Simulation summary

Within r²SCAN+rVV10, monoclinic Cd2 Mg1 Te3 in Cc, No. 9 is found to have an E_f of -0.7 eV per atom. Within G0W0 with the Bethe-Salpeter equation (from r²SCAN), monoclinic Ba2 Se4 Ti1 in P2₁/m, No. 11 is found to have a theoretical optical energy gap from BSE on top of G0W0 of 2.70 eV, a G0W0-BSE energy of the first direct exciton of 2.70 eV and a theoretical E_b of the optical-gap exciton of 0.48 eV. Within HSE, orthorhombic lanthanum yttrium oxide in Ibca, No. 73 is found to have a theoretical energy gap of 4.8 eV. Within HSEsol, orthorhombic K1 Lu1 Mg1 Se3 in Cmcm, No. 63 is found to have an average volume per atom of 27 Å^3/atom.